{"compound": "Hf3Ir5", "space_group": "Cmmm", "method": "DFT-r2SCAN", "occupation n_5d per Hf atom": 3.0, "hafnium 5d band centre (filled states only, Fermi level at zero) [eV]": -3.56, "occupation n_5d per Ir atom": 7.9, "iridium 5d band centre (filled states only, Fermi level at zero) [eV]": -3.23}